Simulation summary

RPBE run on substitutional potassium at the Σ7 (321)[-111] symmetric tilt grain boundary of fcc Au, GB coverage of one K atom per 0.32 nm², uniaxial strain along the GB normal at 0 K with no lateral strain, 44-site bicrystal supercell, shortest dimension 5.1 Å, 12 Å between GBs, zero strain at the solute-free bicrystal length, positive in tension finished: normal stress at 18% elongation = 3.3 GPa, normal stress at 21% elongation = 4.6 GPa
RPBE run on interstitial N at the Σ5 (310)[001] symmetric tilt grain boundary in bcc Mo, GB coverage of one N atom per 0.31 nm², uniaxial strain along the GB normal at 0 K with no lateral strain, 52-site bicrystal supercell, shortest dimension 5.2 Å, 13 Å between GBs, zero strain at the solute-free bicrystal length, positive in tension (remark: not fully relaxed; a rearranged structure's, as it has already given way in part) finished: normal stress at 13.5% elongation = 16.5 GPa, normal stress at 15% elongation = 16.8 GPa
DFT-PBEsol run on O interstitial at the Σ5 (210)[001] symmetric tilt GB in fcc Cu, GB coverage of one O atom per 0.14 nm², uniaxial strain along the GB normal at 0 K with no lateral strain, 30-site bicrystal supercell, shortest dimension 3.6 Å, 12 Å between GBs, zero strain at the solute-free bicrystal length, positive in tension (remark: a rearranged structure's, as it has already given way in part) finished: normal stress at 18% elongation = 10.3 GPa, normal stress at 21% elongation = 13.2 GPa
DFT (r2SCAN) run on perfect crystal of hcp Ru, strained in tension perpendicular to (10-11) at 0 K, lateral lattice vectors frozen, shear not allowed, minimal cell and hence no slip, tensile stress > 0 finished: normal stress at 18% elongation = 47.4 GPa, normal stress at 18.75% elongation = 47.4 GPa, normal stress at 19.5% elongation = 47.3 GPa, normal stress at 21% elongation = 46.9 GPa, normal stress at 24% elongation = 45.1 GPa, normal stress at 27% elongation = 42.6 GPa